Calculated properties

Mg4Hg11NiS16 [Fmm2]
functional: r2SCAN+rVV10
maximum local moment m$_{max}$: 1.43 μ_B
magnetic polarization J: 0.00 T
min(E$_{non}$-FM) − E$_{FM}$: -2 meV per magnetic atom

Zr$_{3}$Co$_{8}$In [#156]
functional: r2SCAN
remark: the magnetic order is undecided
maximum local moment m$_{max}$: 1.74 μ_B
magnetic polarization J: 0.73 T
magnitude of the spin polarisation P at the Fermi energy: 47 %
min(E$_{non}$-FM) − E$_{FM}$: 1 meV per magnetic atom

Y5Si4 [Pnma]
functional: r2SCAN
maximum local moment m$_{max}$: 0.10 μ_B
magnetic polarization J: 0.03 T
magnitude of the spin polarisation P at the Fermi energy: 35 %

Co$_{2}$ZrSn [#123]
functional: r2SCAN
maximum local moment m$_{max}$: 1.48 μ_B
magnetic polarization J: 0.00 T
magnitude of the spin polarisation P at the Fermi energy: 0.00 %
min(E$_{non}$-FM) − E$_{FM}$: -27 meV per magnetic atom
experimental value: Co2ZrSn (Fm-3m): saturation moment per atom 0.378 μB (at 4.2 or 5 K)

cubic cerium ruthenium antimonide (CeRu₄Sb₁₂) [Im-3, #204]
functional: r2SCAN
maximum local moment m$_{max}$: 1.04 μ_B
magnetic polarization J: 0.00 T
magnitude of the spin polarisation P at the Fermi energy: 0.00 %
min(E$_{non}$-FM) − E$_{FM}$: -11 meV per magnetic atom

KMnF$_{4}$ [#14]
functional: r2SCAN
remark: the magnetic order is undecided
maximum local moment m$_{max}$: 3.23 μ_B
magnetic polarization J: 0.54 T
experimental value: KMnF4 (phase not stated): ordered moment 2.83 μB (for Mn, 1.5 K, neutron powder diffraction)

Ti5In2 [C2/m]
functional: r2SCAN
maximum local moment m$_{max}$: 0.87 μ_B
magnetic polarization J: 0.00 T
magnitude of the spin polarisation P at the Fermi energy: 0.00 %

MnB$_{4}$ [#58]
functional: r2SCAN
maximum local moment m$_{max}$: 0.73 μ_B

FeCo$_{7}$ [#225]
functional: r2SCAN
maximum local moment m$_{max}$: 2.93 μ_B
magnetic polarization J: 2.06 T
magnitude of the spin polarisation P at the Fermi energy: 59 %
min(E$_{non}$-FM) − E$_{FM}$: 162 meV per magnetic atom

FePt$_{8}$Ga$_{7}$Sn$_{8}$ [#216]
functional: r2SCAN
remark: the magnetic order is undecided
maximum local moment m$_{max}$: 3.41 μ_B
magnetic polarization J: 0.00 T
magnitude of the spin polarisation P at the Fermi energy: 0.00 %

Ag$_{7}$CoCr$_{8}$Zr$_{8}$S$_{32}$ [#42]
functional: r2SCAN
remark: the magnetic order is undecided
maximum local moment m$_{max}$: 2.80 μ_B
magnetic polarization J: 0.00 T
min(E$_{non}$-FM) − E$_{FM}$: -18 meV per magnetic atom

In$_{12}$RhV$_{3}$O$_{28}$ [#1]
functional: r2SCANh
remark: the magnetic order is undecided
maximum local moment m$_{max}$: 0.88 μ_B
magnetic polarization J: 0.04 T

Rb3GdBr6 [C2]
functional: r2SCAN
remark: the magnetic order is undecided
maximum local moment m$_{max}$: 6.97 μ_B
magnetic polarization J: 0.18 T
min(E$_{non}$-FM) − E$_{FM}$: 0.0 meV per magnetic atom

Na$_{8}$Tl$_{7}$Ni$_{8}$ScF$_{48}$ [#149]
functional: HSE06
remark: the magnetic order is undecided
maximum local moment m$_{max}$: 1.76 μ_B
magnetic polarization J: 0.00 T
min(E$_{non}$-FM) − E$_{FM}$: 0.0 meV per magnetic atom

NbMnB$_{3}$ [#63]
functional: r2SCAN
maximum local moment m$_{max}$: 2.31 μ_B
magnetic polarization J: 0.00 T
magnitude of the spin polarisation P at the Fermi energy: 0.00 %
min(E$_{non}$-FM) − E$_{FM}$: -18 meV per magnetic atom

MnSnI$_{4}$ [#12]
functional: r2SCAN+U+rVV10
maximum local moment m$_{max}$: 4.64 μ_B
magnetic polarization J: 0.00 T
min(E$_{non}$-FM) − E$_{FM}$: -1 meV per magnetic atom

Pr2Co2I [P63/mmc]
functional: r2SCAN
remark: 4f moments left out; the magnetic order is undecided
maximum local moment m$_{max}$: 1.72 μ_B
magnetic polarization J: 0.24 T
magnitude of the spin polarisation P at the Fermi energy: 33 %
min(E$_{non}$-FM) − E$_{FM}$: 3 meV per magnetic atom

Li2FeSiO4 [Pmn21]
functional: r2SCAN+U
maximum local moment m$_{max}$: 3.34 μ_B
magnetic polarization J: 0.00 T
min(E$_{non}$-FM) − E$_{FM}$: -4 meV per magnetic atom

Ba24RhSn7O40 [I-4]
functional: r2SCAN
maximum local moment m$_{max}$: 1.35 μ_B
magnetic polarization J: 0.03 T

Cr$_{3}$GaN [#115]
functional: r2SCAN
maximum local moment m$_{max}$: 2.43 μ_B
magnetic polarization J: 0.00 T
magnitude of the spin polarisation P at the Fermi energy: 0.00 %
min(E$_{non}$-FM) − E$_{FM}$: -236 meV per magnetic atom

Ba$_{2}$Ti$_{5}$O$_{9}$ [#123]
functional: r2SCAN
remark: the magnetic order is undecided
maximum local moment m$_{max}$: 0.35 μ_B
magnetic polarization J: 0.02 T
magnitude of the spin polarisation P at the Fermi energy: 37 %
min(E$_{non}$-FM) − E$_{FM}$: -4 meV per magnetic atom

tetragonal neodymium cobalt germanide (NdCo₂Ge₂) [I4/mmm, #139]
functional: r2SCAN
remark: 4f moments left out
maximum local moment m$_{max}$: 1.08 μ_B
magnetic polarization J: 0.00 T
magnitude of the spin polarisation P at the Fermi energy: 0.00 %
min(E$_{non}$-FM) − E$_{FM}$: -32 meV per magnetic atom

Fe3CuN [Pm-3m]
functional: r2SCAN
maximum local moment m$_{max}$: 2.51 μ_B
magnetic polarization J: 1.72 T
magnitude of the spin polarisation P at the Fermi energy: 74 %
min(E$_{non}$-FM) − E$_{FM}$: 21 meV per magnetic atom
experimental value: Fe3CuN (antiperovskite, Pm-3m): saturation magnetisation 0.504 T (300 K, 80 nm thick polycrystalline film; value depends on thickness)

Bi$_{8}$MnSb$_{3}$S$_{16}$Br$_{4}$ [#2]
functional: r2SCAN+rVV10
remark: the magnetic order is undecided
maximum local moment m$_{max}$: 4.23 μ_B
magnetic polarization J: 0.06 T
magnitude of the spin polarisation P at the Fermi energy: 53 %
min(E$_{non}$-FM) − E$_{FM}$: 0.0 meV per magnetic atom

Ca$_{5}$Zn$_{3}$ [#140]
functional: r2SCAN
maximum local moment m$_{max}$: 0.19 μ_B
magnetic polarization J: 0.02 T
magnitude of the spin polarisation P at the Fermi energy: 5 %
min(E$_{non}$-FM) − E$_{FM}$: 10 meV per magnetic atom

AuAl$_{35}$N$_{36}$ [#156]
functional: r2SCAN
remark: the magnetic order is undecided
maximum local moment m$_{max}$: 0.46 μ_B
magnetic polarization J: 0.03 T
magnitude of the spin polarisation P at the Fermi energy: 100 %
min(E$_{non}$-FM) − E$_{FM}$: 0.0 meV per magnetic atom

Cs$_{24}$Cr$_{7}$O$_{25}$(SeO$_{3}$) [#1]
functional: HSE06
remark: the magnetic order is undecided
maximum local moment m$_{max}$: 1.49 μ_B
magnetic polarization J: 0.02 T
min(E$_{non}$-FM) − E$_{FM}$: -27 meV per magnetic atom

CoSbSe [P2/m]
functional: r2SCAN+rVV10
maximum local moment m$_{max}$: 0.28 μ_B
magnetic polarization J: 0.04 T
magnitude of the spin polarisation P at the Fermi energy: 12 %
min(E$_{non}$-FM) − E$_{FM}$: 4 meV per magnetic atom

UZr$_{2}$N$_{3}$ [#164]
functional: r2SCAN
remark: the magnetic order is undecided
maximum local moment m$_{max}$: 1.58 μ_B
magnetic polarization J: 0.30 T
magnitude of the spin polarisation P at the Fermi energy: 12 %
min(E$_{non}$-FM) − E$_{FM}$: 1 meV per magnetic atom

La$_{36}$NbW$_{5}$O$_{72}$ [#2]
functional: r2SCAN
remark: the magnetic order is undecided
maximum local moment m$_{max}$: 0.03 μ_B
magnetic polarization J: 0.01 T
magnitude of the spin polarisation P at the Fermi energy: 52 %

Ca3GeN [Pm-3m]
functional: r2SCANh
remark: the magnetic order is undecided
maximum local moment m$_{max}$: 0.36 μ_B
magnetic polarization J: 0.07 T
min(E$_{non}$-FM) − E$_{FM}$: 13 meV per magnetic atom

TbDy [#187]
functional: r2SCAN
remark: 4f moments left out; the magnetic order is undecided
maximum local moment m$_{max}$: 0.22 μ_B
magnetic polarization J: 0.00 T
magnitude of the spin polarisation P at the Fermi energy: 0.00 %
min(E$_{non}$-FM) − E$_{FM}$: 0.0 meV per magnetic atom